When GePbO2 [No. 99] (at 3 GPa) is calculated with LDA (VWN), the calculated energy band gap is 0.63 eV.
We ran PET-OMAD-S (machine-learned potential) on Zr2Nb3C2N3 [Cm] and found that its lowest zone-center optical phonon frequency (negative if imaginary) is 132.2 cm^-1.
We ran PBEsol on NaCd [Pmmn] and found that its a-axis lattice constant is 3.139 angstrom, its b-axis lattice constant is 5.158 angstrom, its cell length c is 5.953 angstrom, its mass density is 4.665 g/cm³ and its average nearest-neighbor distance is 3.137 angstrom.
We ran optB88-vdW on Cs2PdBr3Cl [Amm2] and found that its cell volume per atom is 40.3 Å3/atom.
When wurtzite zinc sulfide [No. 186] (started as wurtzite) is calculated with PBE, the static k value is 9.2. Experiment gives ZnS (cubic, F-43m) a static permittivity of 8.2 (single crystal, free (constant stress)).
We ran MACE-MPA-0 (machine-learned potential) on HfVN2 (hafnium vanadium nitride) [No. 156] and found that its G_Hill is 116.4 GPa, its modulus of elasticity (Hill average) is 301.1 GPa, its single-crystal elastic constant C11 is 394.8 GPa, its single-crystal elastic constant C12 is 165.4 GPa, its single-crystal elastic constant C13 is 169.8 GPa and its single-crystal elastic constant C33 is 388.5 GPa.
When GeSi2N4 [No. 6] (+1% biaxial strain in the (100) plane) is calculated with PET-OMat-S (machine-learned potential), the E_strain is 2.761 meV per atom and the mean in-plane stress σ_∥ (positive = tensile) is 3.905 GPa.
When ordered In0.25Al0.75Sb [No. 25] (-2.25% biaxial strain in the (100) plane, other dimensions held) is calculated with PBE (remark: without LO-TO splitting), the highest-frequency Γ mode without LO–TO splitting is 331 cm^-1.
When HfTaNbN3 (hafnium tantalum niobium nitride) [No. 8] is calculated with r²SCAN, the calculated energy band gap is 0.00 eV.
When Sn2S3Se [Cm] (Cm order with 33% unlike pairs) is calculated with LDA (remark: doubtful: it includes the strain energy of another functional's geometry), the ΔE_f is -0.47 eV/atom.
When Pb2TiTaO6 (lead titanium tantalum oxide) [No. 123] (+1.6% uniaxial strain along [110], other dimensions held) is calculated with PBE (remark: doubtful), the max. atomic spin moment m_s is 0.364 μB.
When HfZrSn2S8 [P3m1] (+1.6% biaxial strain in the (0001) plane) is calculated with PBE+D3(BJ), the cell volume per atom is 22.8 Å3/atom.
We ran PET-OMat-S (machine-learned potential) on intermetallic Hg2AuBi [No. 216] (remark: without LO-TO splitting) and found that its highest-frequency Γ mode without LO–TO splitting is 64 cm^-1.
We ran PBE on monoclinic sodium carbonate (+1.5% biaxial strain in the (001) plane, other dimensions held) and found that its lowest zone-center optical phonon frequency (negative if imaginary) is -83.61 cm^-1, its average electronic part of the relative permittivity is 2.309 and its zero-frequency electronic refractive index (directional average) is 1.520. In the lab, unstrained Na2CO3 (C2/m) shows a refractive index of 1.535 (powder).
We ran PBE+D3(BJ) on PbSrAsI [No. 25] and found that its a-axis lattice constant is 4.343 angstrom, its b-axis lattice constant is 5.021 angstrom, its cell length c is 8.312 angstrom, its mass density is 4.550 g/cm³ and its average nearest-neighbor distance is 2.942 angstrom.
When a free-standing 2D crystal of tin selenide (+2% biaxial strain in its plane) is calculated with PBEsol, the lowest zone-center optical phonon frequency (negative if imaginary) is 37.98 cm^-1.